Calculated properties

Within TM, SrIr2In9 (space group P6/mmm) is found to have a mean density of states in a window of roughly ±0.4 eV centred on E$_{F}$ of 0.293 states/eV per atom.